Simulation summary

Crystal  System  Method  r_Zn–F (bond formed during the reaction) [Å]  Mayer bond order of the new Zn–F bond made by the reaction
product-side complex on the gas-phase ligand-exchange pathway from Ga(C₂H₅)F₂ + Zn(C₂H₅)₂ to Ga(C₂H₅)₂F + Zn(C₂H₅)F  singlet state  ωB97X-D3(BJ)  1.96  0.39